Task: estimate the r²SCAN+rVV10 result for AgCuHgGeSe$_4$ [I$\bar{4}$, no. 82].
Answer: percentage lattice strain Δa/a at 1% volume dilatation 0.28 and percentage change in lattice constant c for a volume change of 1% 0.43

Task: estimate the DFT-r2SCAN result for GeTa(PO4)3 [R3c].
Answer: ordinary refractive index 1.726 and refractive index for polarisation parallel to the c-axis 1.694